DFT results

compound; space group; functional; remark; formation energy [eV/atom]
LaYGeSe; No. 160; r²SCAN+SOC; doubtful: it includes the strain energy of another functional's geometry; -1.65